First-principles data

Crystal, Case, Method, Remark, Vertical level above valence band of amorphous InGaZn4O7 (charge -1 to -2) [eV], Relaxation energy after the vertical transition (charge -1 to -2) [eV], Mass-weighted displacement ΔQ between the charge states (-1/-2) [amu^½ Å]
interstitial-type O defect near the boundary of non-crystalline Al2O3 on non-crystalline InGaZn4O7, "amorphous InGaZn4O7 layer, 6.4 Å away from interface 2, bonded to 3 indium atom(s) when the charge is 0 and 3 when it is -2", HSE06, one site in one model; a metastable level; the glass itself may hold the carrier; includes a wider rearrangement of the stack; not converged with the cell's size; its depth differs with its charge; this method missed its lab check; includes rebonding, 3.24, 1.72, 9.2